[PW6B95-D3(BJ)//ωB97X-D3(BJ)] the gas-phase reaction MoOF4 + Si(OOH)(OSiH3)3 → Mo(OOSi(OSiH3)3)(OH)F4, second reactant: a molecular model of a hydroperoxide; surface modeled: silica (remark: not checked against measurements): enthalpy of reaction at 298 K = 8.8 kJ mol⁻¹
[transition-state theory on ωB97M-V//r2SCAN+rVV10] a-MoO3 with 4.1 OH/nm² (Mo native oxide model), reaction Si(nPr)(OMe)3 → Si(nPr)(OMe)2* + OMe* (Si(nPr)(OMe)3 = trimethoxy(propyl)silane), surface cell area 1.46 nm², p = 10 Pa (remark: r2SCAN+rVV10 missed its lab check on sticking probabilities; from a constrained structure, not a true saddle; one patch of a glass that a learned potential made; with estimated vibrations): Arrhenius parameter E_a for the rate constant from the adsorbed state at 250 °C = 0.85 eV, base-10 logarithm of the unimolecular rate constant from the adsorbed state in s⁻¹ at 250 °C = 3.7, log10 of the rate constant of the reverse reaction in s⁻¹ at 250 °C = 2.5, log10 of the site-normalised forward rate (s⁻¹) at 250 °C, reverse step neglected = -2.6
[LAK on r2SCAN geometries] reduced-density amorphous InGaZnO4 (ρ = 4.75 g cm⁻³), Ga atom (bonded to 4 O at 1.83 to 1.89 Å), pristine, quenched model 8 (remark: such values missed their lab check; a learned potential made the glass): ⁷¹Ga quadrupole coupling constant (C_Q) = -17.8 MHz
[DD-r2SCAN] CaF2 (Fm-3m), interstitial F next to interstitial H, in its lowest form at each charge (remark: not checked against measurements): ΔV_rel (q = +1, E_F = E_V) = 13.0 Å^3, relaxation volume of the defect with charge +1, electron chemical potential at the CBM = 24.3 Å^3
[harmonic transition-state theory on rev-vdW-DF2] elementary step SiCl3N(CH3)2* → SiCl2N(CH3)2* + Cl* at the Co/Si-terminated (100) surface of CoSi (remark: this method missed its lab check on barriers; an adsorbed state has a lower form, perhaps behind a barrier; DFT didn't follow the whole path): log10 of the forward rate constant in s⁻¹ at 200 °C = 8.7, log10 of the forward rate constant in s⁻¹ at 300 °C = 9.1, log10 of the forward rate constant in s⁻¹ at 400 °C = 9.4
[r2SCAN+rVV10 on rev-vdW-DF2 geometries] bare (-111) surface of the monoclinic polymorph of ZrO2, ordered monolayer of the carboxylic acid C5H10O2 (R-COOH → RCOO* + H*, R = butyl, H* on a surface anion), Γ = 2.25 molecules nm⁻², 1/cell (remark: this kind of calculation missed its lab check; such changes were mostly too negative): work function shift ΔΦ on coating (vacuum-level step, excluding band bending) = -1.39 eV
[ωB97X-D3(BJ)] gaseous AsBr3⁻, doublet, anion of: arsenic tribromide: center-to-ligand d_min(As–Br) = 2.338 angstrom, longest center-to-ligand As–Br distance = 2.605 angstrom, smallest Br–As–Br bond angle = 93 deg, largest bromine–arsenic–bromine bond angle = 174 deg
[r2SCAN with HSE06 band edges] ceria (CeO2) (Fm-3m), hydrogen replacing oxygen (remark: a charge may not be stable; a further charge may be stable; this method missed its lab check): most positive stable charge = 3 e, lowest stable charge state = 1 e
[RPBE//rev-vdW-DF2] elementary step SiClCH3* + * → SiCH3* + Cl* on Ru(0001) (remark: not checked against measurements): ΔE of reaction with adsorbates at infinite separation = -0.65 eV
[ωB97X-D3(BJ)] gaseous Al(SiCl2CH3)(CH3)Cl: permanent electric dipole moment (μ) = 0.70 D
[HISS] near-interface Si dangling bond backed by three Si, Si2N2O on Si(001), 1.0 Å into the Si from interface 2, total charge 0, reaction: Si-H + HF → Si-F + H2 (remark: one path at one site in one model; the bonds that change differ from those named; not checked against measurements): E_a (forward) = 1.73 eV, reverse barrier = 2.26 eV, ΔE_rxn = -0.54 eV
[harmonic transition-state theory on rev-vdW-DF2] the reaction Al(CH3CH(CH2)CH3)3* + CuI* → Al(CH3CH(CH2)CH3)3I* + Cu* on Al-terminated θ-CuAl2(001) (remark: this method missed its lab check on barriers; only an estimate, as no saddle converged; further bonds break past the saddle): log10 of the forward rate constant in site⁻¹ s⁻¹ at 200 °C and unit coverages = -5.2, log10 of the forward rate constant in site⁻¹ s⁻¹ at 300 °C and unit coverages = -2.3, log10 of the forward rate constant in site⁻¹ s⁻¹ at 400 °C and unit coverages = -0.3